SnRuPb2O6 in I4/m by MACE-MPA-0 (machine-learned potential) => volume per atom 13.3 Å^3/atom
D019 Sc$_{3}$In, Pb$_{\mathrm{In}}$ defect, with 16.7% lead by DFT-PBE => a-axis lattice constant 6.447 Å, lattice constant c 5.196 Å, doped-site bond distance d$_{avg}$, averaged over the 12 nearest neighbours 3.223 Å, relative change in mean atomic volume 0.368 %